## wurtzite AlN in No. 186, substitutional Si impurity at the N site, charge 0, spin 1/2, about C1 symmetry, nucleus: Al with 3 N at 1.85 to 1.89 Å and 1 Si at 2.26 Å, 2.26 Å from the atom with the most spin
PBEsol on HSE06 geometries results
remark: the isotropic part lacks core polarization
a_iso(²⁷Al): 77.4 MHz
²⁷Al anisotropic hyperfine constant b (A∥ = a + 2b): 14.5 MHz

## theta-Al2O3 in No. 12, substitutional N impurity at the O site, charge +2, spin 1/2, on the O site with 3 Al at a mean 1.83 Å, about C1 symmetry, nucleus: Al with 5 O at 1.85 to 2.01 Å and 1 N at 2.08 Å, 2.08 Å from the atom with the most spin
r2SCAN on HSE06 geometries results
remark: the isotropic part lacks core polarization
a_iso(²⁷Al): -15.4 MHz
²⁷Al anisotropic hyperfine constant b (A∥ = a + 2b): 1.09 MHz